First-principles data

Compound; Method; ΔE vs. initial structure [eV]
Si: the Si(001) surface with 1 Hf, 1 N and 1 H added, and 1 Si removed, structure 00fe54; DFT (r2SCAN); -1.37